Calculated properties

crystal  symmetry  method  result
CaYGa3O7  Cmm2, #35  hybrid DFT (HSE06)  electronic permittivity 3.25; refractive index 1.80; birefringence 0.031; reflectance below the gap 0.082; electronic polarisability 16.2 Å³ per formula unit
Mo2Si4O7(PO4)4  P-1, #2  r2SCAN+U and HSE06  electronic permittivity 2.58; ionic permittivity 3.30; refractive index 1.61; birefringence 0.084; reflectance below the gap 0.054; electronic polarisability 37.6 Å³ per formula unit
Ge8Te7Se  R3m, #160  r2SCAN and r2SCAN+rVV10  electronic permittivity 34.9; ionic permittivity 45.2; refractive index 5.91; birefringence 0.662; reflectance below the gap 0.505; electronic polarisability 93.9 Å³ per formula unit
benitoite-type BaSi4O9  -  DFT (r2SCAN)  electronic permittivity 2.75; ionic permittivity 5.11; refractive index 1.66; birefringence 0.025; reflectance below the gap 0.061; electronic polarisability 15.2 Å³ per formula unit
V3W(PO4)6  P1, #1  hybrid DFT (HSE06)  electronic permittivity 3.60; refractive index 1.90; birefringence 0.061; reflectance below the gap 0.096; electronic polarisability 49.2 Å³ per formula unit
NaLuCl4  Pbcn, #60  hybrid DFT (HSE06)  electronic permittivity 2.71; refractive index 1.65; birefringence 0.038; reflectance below the gap 0.060; electronic polarisability 13.5 Å³ per formula unit
LaYO3  P2_1/m, #11  DFT (r2SCAN)  electronic permittivity 3.53; ionic permittivity 8.88; refractive index 1.88; birefringence 0.071; reflectance below the gap 0.093; electronic polarisability 10.2 Å³ per formula unit
La3AlTe6  Cmc2_1, #36  hybrid DFT (HSE06)  electronic permittivity 7.62; refractive index 2.76; birefringence 0.070; reflectance below the gap 0.219; electronic polarisability 58.8 Å³ per formula unit